compound & case & theory & strain energy [meV/atom] & mean in-plane normal stress in the tension-positive convention [GPa] \\
\hline
GaAs (gallium monoarsenide) & (110) in-plane biaxial strain of +2.4% & DFT-PBE & 10.45 & 2.972 \\